First-principles data

| compound | system | functional | remark | core-level Ga 2p binding-energy shift (relative to its element's mean in the defect-free film, mean over 7 sites where that is Ga) [eV] | core-level Ga 2p binding-energy shift (relative to its element's mean in the defect-free film, lowest of 7 sites where that is Ga) [eV] | core-level Ga 2p binding-energy shift (relative to its element's mean in the defect-free film, highest of 7 sites where that is Ga) [eV] | core-level Zn 2p binding-energy shift (relative to its element's mean in the defect-free film, mean over 8 sites where that is Zn) [eV] | core-level Zn 2p binding-energy shift (relative to its element's mean in the defect-free film, lowest of 8 sites where that is Zn) [eV] | core-level Zn 2p binding-energy shift (relative to its element's mean in the defect-free film, highest of 8 sites where that is Zn) [eV] |
|---|---|---|---|---|---|---|---|---|---|
| low-density amorphous structure of InGaZnO$_4$ at 5.24 grams per cubic centimetre | metal with a share of the trapped electrons at an O vacancy holding one H (charge -1; with two electrons trapped on metals) | LAK ΔSCF on r2SCAN geometries | not checked against measurements; a learned potential made the glass; without the cell's charged background, about 0.2 eV higher per unit of positive charge; some sites may ionize in a larger cell; most sites are probably less stable than at charge +1 | -0.54 | -0.83 | -0.04 | 0.03 | -0.50 | 0.62 |